Computed values

Formula  Space group  Functional  Result
VWMo6  Cmmm  r2SCAN  N(EF) 0.47 per eV per atom
ordered ZnIn₁.₅Ga₄.₅  Immm, orthorhombic  r2SCAN  real part of the dielectric constant at a wavelength of 633 nm -49; imaginary part of the dielectric constant at a wavelength of 633 nm 31
Nb₃Sb₂S₆  P6₃/mcm, hexagonal  r2SCAN  mean atomic volume 22.2 Å³/atom
Nb₄InC₂S  P-6m2, hexagonal  r2SCAN  perceptual lightness L* 74; a* coordinate in CIELAB color space 4; CIE 1976 b* coordinate -1; CIELAB chroma C* 4
ZnGa₄Bi  C2/m, monoclinic  r2SCAN  mean Bader effective charge QB of Zn 0.10 e; mean Bader effective charge QB of Ga -0.02 e; mean Bader effective charge QB of Bi -0.04 e
Na₃Y₂US₆  C2/m, monoclinic  r2SCAN  electron effective mass mn* (density of states) 1.4 mₑ; NC (300 K) 4e+19 cm^-3; splitting between the lowest CB and the next like-spin CB 0.30 eV; mh* 17 mₑ; valence band DOS mass 15 mₑ; valence band effective density of states Nv at 300 K 1.5e+21 cm^-3
Ti₃O₃N₂  Cmcm, orthorhombic  r2SCAN  pressure coefficient of the band gap dE_g/dP 2.8 meV/GPa; calculated V(dE_g/dV) -0.55 eV; calculated change in the smallest direct energy gap per unit volumetric strain -0.86 eV; bulk modulus under hydrostatic loading 195 GPa
palladium sulfide  P4₂/mmc, tetragonal  r2SCAN  shortest Pd–S distance 2.33 Å
RuO2  P42/mnm  HSE06  conduction-band effective mass along the lightest axis 0.43 mₑ; electron effective mass along the heaviest direction 0.70 mₑ; electron effective mass mn* (density of states) 2.0 mₑ; NC (300 K) 7e+19 cm^-3; mh* 1.5 mₑ; mh* in the lightest direction 1.4 mₑ
LaCuGe  P63/mmc  r2SCAN  real part of the dielectric constant at a wavelength of 633 nm 2.9; imaginary part of the dielectric constant at a wavelength of 633 nm 14
MgMn₅Br₁₂  C2/m, monoclinic  r²SCAN+U+rVV10  formation energy per atom -1.33 eV/atom
ZnGaON  Pmc2₁, orthorhombic  r2SCAN  C44 47.9 GPa; C55 60.3 GPa; C66 67.3 GPa
Rb₂TiSe₃  Cmcm, orthorhombic  r²SCAN+rVV10  mean atomic volume 31.4 Å³/atom
CaLa2PdO6  P21/c  r2SCAN  K/μ 2.42; vl 6.00 km s⁻¹; transverse elastic wave velocity vt 3.10 km s⁻¹; Debye-averaged speed of sound 3.47 km s⁻¹; Debye temperature 432 K; minimal lattice thermal conductivity (k_min) 1.2 W m⁻¹ K⁻¹
CaMn₂I₆  P-31m, trigonal  r²SCAN+U+rVV10  effective hole mass parallel to the ab plane 2.2 mₑ
Ni₈Sn  I4/mmm, tetragonal  r2SCAN  formation energy per atom -0.01 eV/atom